First-principles data

[HSE06 + one-dimensional multiphonon theory] wurtzite GaN (P63mc), F on N's site next to Sc on Ga's site, net spin 0 μB at charge +2 and 1 μB at charge +1 (remark: one charge is never the lowest (negative U); one vibration describes it poorly; from an extrapolated curve; such values missed their lab check badly, and real capture can be far faster): direct multiphonon capture cross-section at 300 K (electron capture at charge +2) = 1.1e-14 cm², direct multiphonon capture cross-section at 150 K (electron capture at charge +2) = 5.4e-16 cm², direct multiphonon capture cross-section at 450 K (electron capture at charge +2) = 3.7e-14 cm², direct multiphonon capture coefficient at 300 K (electron capture at charge +2) = 3e-07 cm³/s, activation energy of the capture cross-section near 300 K (electron capture at charge +2) = 0.09 eV